* BeZnSi₂P₄ (No. 82), Si-on-Be antisite: r²SCAN with HSE06 band edges (remark: further charges may be stable) transition level above valence band (+2/+1) 1.40 eV, transition level below conduction band (+2/+1) 0.57 eV
* SrMg₃SiN₄ (No. 88), vacant Si site: DFT-HSE06 transition level above valence band (-2/-3) 2.06 eV, transition level below conduction band (-2/-3) 1.70 eV, transition level above valence band (-3/-4) 2.39 eV, transition level below conduction band (-3/-4) 1.37 eV
* CaAlTaO5 (C2/c), Mg on Al's site: r²SCAN with HSE06 band edges transition level above valence band (0/-1) 1.22 eV, transition level below conduction band (0/-1) 4.33 eV
* Ba₃Sr₄O₇ (No. 71), Er substitutional on Sr, Wyckoff site 4i, x = 0, y = 0, z = 0.43: DFT-HSE06 (remark: 4f levels left out) transition level above valence band (+1/0) 3.86 eV, transition level below conduction band (+1/0) 0.00 eV
* CsScMo₂O₈ (No. 164), O interstitial: DD-RSH-CAM transition level above valence band (+2/+1) 1.95 eV, transition level below conduction band (+2/+1) 5.66 eV, transition level above valence band (+1/0) 3.10 eV, transition level below conduction band (+1/0) 4.51 eV, transition level above valence band (0/-1) 5.25 eV, transition level below conduction band (0/-1) 2.37 eV
* CaMg3SiN4 (I41/a), Si vacancy: DFT-HSE06 transition level above valence band (-3/-4) 2.47 eV, transition level below conduction band (-3/-4) 1.23 eV
* Zn2Si2As3P (C2), Si vacancy: r²SCAN with HSE06 band edges transition level above valence band (+2/+1) 0.24 eV, transition level below conduction band (+2/+1) 1.55 eV, transition level above valence band (+1/0) 0.48 eV, transition level below conduction band (+1/0) 1.31 eV, transition level above valence band (0/-2) 1.25 eV, transition level below conduction band (0/-2) 0.54 eV
* Lu₆Ge₄O₁₇ (No. 13), F substitutional on O, 4g (0.49, 0.42, 0.61): r²SCAN with HSE06 band edges transition level above valence band (+1/-1) 4.29 eV, transition level below conduction band (+1/-1) 1.09 eV
* NbRhGe (F-43m), Sb on Ge's site: DD-RSH-CAM (remark: further charges may be stable) transition level above valence band (+1/0) 1.06 eV, transition level below conduction band (+1/0) 0.00 eV
* beta-MgMoO₄ (No. 12), Mo-on-Mg antisite, Wyckoff site 4i, x = 0.2, y = 0, z = 0.36: DFT-HSE06 (remark: further charges may be stable) transition level above valence band (+1/0) 4.49 eV, transition level below conduction band (+1/0) 0.71 eV, transition level above valence band (0/-1) 4.97 eV, transition level below conduction band (0/-1) 0.23 eV
* clinopyroxene CaZnGe₂O₆, Al substitutional on Ge: r²SCAN with HSE06 band edges (remark: further charges may be stable) transition level above valence band (0/-1) 1.48 eV, transition level below conduction band (0/-1) 3.02 eV
* Tb₃ONSe₂ (No. 12), As substitutional on Se, Wyckoff site 4i, x = 0.37, y = 0, z = 0.53: DD-RSH-CAM (remark: 4f levels left out) transition level above valence band (+2/+1) 0.31 eV, transition level below conduction band (+2/+1) 2.98 eV, transition level above valence band (+1/0) 1.46 eV, transition level below conduction band (+1/0) 1.82 eV, transition level above valence band (0/-1) 1.51 eV, transition level below conduction band (0/-1) 1.78 eV